Simulation summary

CdGeO₃ (R-3c), (11-20) surface, 10.6 Å film by r2SCAN (remark: doubtful: the cells may differ in a second way, such as a distortion that only some of them made, so their differences needn't come from the stated change) => surface formation energy 1.01 J m-2
TiSiO4 (Cmmm), (100) surface, 12.6 Å film by PBE => surface formation energy 0.53 J m-2
ZrTi₅N₆ (C2/m), (100) surface, 6.4 Å film by LDA (remark: doubtful: it includes the strain energy of another functional's geometry) => surface formation energy 2.01 J m-2
L12 ScAl₃, (111) surface, 9.4 Å film by PBEsol => surface formation energy 1.40 J m-2